SnSi3 (R3m) by PBEsol -> lowest zone-center optical phonon frequency (negative if imaginary) 73.53 1/cm
BiAsSTe2 (R3m), with the lattice vectors of BiSbSTe2 by PBE+D3(BJ) -> lowest zone-center optical phonon frequency (negative if imaginary) 28.87 1/cm
AlW (Cmmm) by PBEsol -> lowest zone-center optical phonon frequency (negative if imaginary) 35.74 1/cm
ZnSc3 (Pm-3m) by PET-OMat-S (machine-learned potential) -> lowest zone-center optical phonon frequency (negative if imaginary) 122.8 1/cm
cubic perovskite NaSbO3 by r2SCAN -> lowest zone-center optical phonon frequency (negative if imaginary) 98.65 1/cm
D022 Al3Nb by PBEsol -> lowest zone-center optical phonon frequency (negative if imaginary) 173.8 1/cm
beta-GaSe (P63/mmc) by PBE+D3(BJ) -> lowest zone-center optical phonon frequency (negative if imaginary) 18.57 1/cm
CaSrF4 (R-3m) by PBE -> lowest zone-center optical phonon frequency (negative if imaginary) 112.6 1/cm
tetragonal LaC2 (I4/mmm) by PBE+D3(BJ) -> lowest zone-center optical phonon frequency (negative if imaginary) 289.6 1/cm
Hg2SeTe (P3m1) by Stillinger-Weber (force field) -> lowest zone-center optical phonon frequency (negative if imaginary) 41.26 1/cm
Hg2TeS (P-4m2), on the lattice of Cd2TeS by BLYP -> lowest zone-center optical phonon frequency (negative if imaginary) 13.43 1/cm
osbornite (TiN), biaxially strained by -4.5% in the (001) plane by LDA -> lowest zone-center optical phonon frequency (negative if imaginary) 477.1 1/cm
Mn2SrBaO6 (Fm-3m) by MACE-MPA-0 (machine-learned potential) (remark: not the ground state) -> lowest zone-center optical phonon frequency (negative if imaginary) -99.00 1/cm
SnGeSe2, two-dimensional crystal, uniaxial strain εyy = +3.2%, y in-plane and ⊥ shortest lattice vector by CHGNet 0.3.0 (machine-learned potential) -> lowest zone-center optical phonon frequency (negative if imaginary) 26.64 1/cm
Mo2P3F3 (Cmmm) by PET-MAD-S 1.6 (machine-learned potential) -> lowest zone-center optical phonon frequency (negative if imaginary) -165.5 1/cm
Cd3S2Te (P3m1), -3% biaxial strain in the (0001) plane, other dimensions held by Stillinger-Weber (force field) -> lowest zone-center optical phonon frequency (negative if imaginary) 58.87 1/cm
PbGe2Se3 (P-3m1) by PBE -> lowest zone-center optical phonon frequency (negative if imaginary) -71.43 1/cm
WSSe, sheet, -1.5% biaxial strain in its plane by GFN1-xTB (tight binding) -> lowest zone-center optical phonon frequency (negative if imaginary) 215.4 1/cm
Zn5MgSe6 (Pmm2) by PET-OMAD-S (machine-learned potential) -> lowest zone-center optical phonon frequency (negative if imaginary) 41.83 1/cm
Al2CaSi2 (P-3m1), biaxially strained by +1% in the (0001) plane by PBE -> lowest zone-center optical phonon frequency (negative if imaginary) 113.3 1/cm
CoFeB2 (I-4m2) by PET-OMat-S (machine-learned potential) -> lowest zone-center optical phonon frequency (negative if imaginary) 184.3 1/cm
GeC (P3m1), biaxially strained by -4.5% in the (0001) plane by r2SCAN -> lowest zone-center optical phonon frequency (negative if imaginary) 106.0 1/cm
NbTiO4 (Pc) by MACE-MPA-0 (machine-learned potential) -> lowest zone-center optical phonon frequency (negative if imaginary) 96.89 1/cm
gamma-CuBr, under uniaxial strain of +1.6% in the [110] direction by PBEsol -> lowest zone-center optical phonon frequency (negative if imaginary) 140.2 1/cm